Computed values

| compound | case | theory | remark | e²qQ/h for ²⁵Mg [MHz] | spin-up minus spin-down electron count in the atom's Voronoi cell [electrons] |
|---|---|---|---|---|---|
| MgO (magnesium oxide) | nearest-neighbor H(i)–H(i) pair, charge +1, spin 1/2, about D2h symmetry, nucleus: Mg with 2 H at 1.91 Å and 4 O at 1.95 to 2.07 Å, 2.51 Å from the atom with the most spin, mean of 2 alike | PBEsol on HSE06 geometries | this charge is never the stable one | 3.53 | 0.023 |